DFT results

1. Ta(CH₃)₂Cl* → Ta(CH₃)₂* + Cl* on the N-terminated ε-TaN(10-11) surface: optB88-vdW//rev-vdW-DF2 (remark: the same calculation in rev-vdW-DF2 missed its lab check) reaction barrier measured from the adsorbed reactant 0.22 eV
2. the reaction HCN* → CN* + H* on Co/Si-terminated CoSi(100): rev-vdW-DF2 (remark: this method missed its lab check) reaction barrier measured from the adsorbed reactant 0.63 eV, apparent activation energy relative to the gas-phase reactant -0.63 eV
3. the reaction C2H5* → CH3* + CH2* on Al/Rh-terminated RhAl(110): optB88-vdW//rev-vdW-DF2 (remark: the same calculation in rev-vdW-DF2 missed its lab check) reaction barrier measured from the adsorbed reactant 1.41 eV
4. elementary step cyclo[CH(CH₂CH₃)CH₂CH₂CH₂CH₂]* → cyclo[C(CH₂CH₃)CH₂CH₂CH₂CH₂]* + H* on the Ir(211) surface: optB88-vdW//rev-vdW-DF2 (remark: the same calculation in rev-vdW-DF2 missed its lab check) reaction barrier measured from the adsorbed reactant 0.51 eV, apparent activation energy relative to the gas-phase reactant -0.57 eV
5. the reaction SiHI* → SiI* + H* on Mo(321): optB88-vdW//rev-vdW-DF2 (remark: the same calculation in rev-vdW-DF2 missed its lab check) reaction barrier measured from the adsorbed reactant 0.04 eV
6. reaction AlH(hfac)* → Al(hfac)* + H* on Ru(0001), hfac: hexafluoroacetylacetonate: RPBE//rev-vdW-DF2 reaction barrier measured from the adsorbed reactant 0.07 eV
7. reaction AlH(iPr-amd)* → Al(iPr-amd)* + H* on Al/Co-terminated CoAl(110), iPr-amd: N,N'-diisopropylacetamidinate: optB88-vdW//rev-vdW-DF2 (remark: the same calculation in rev-vdW-DF2 missed its lab check; the program warned about an electronic state) reaction barrier measured from the adsorbed reactant 0.07 eV
8. the reaction Ti(NH2)Br3* → Ti(HBr)(NH)Br2* on N/Ti-terminated TiN(100): RPBE//rev-vdW-DF2 reaction barrier measured from the adsorbed reactant 2.47 eV